formula  space group  case  theory  remark  γ_surf [J/m2]
Cs4Ba3Bi(CO3)4SeF3  #25  (011)-oriented surface  r2SCAN+rVV10  may be polar  0.48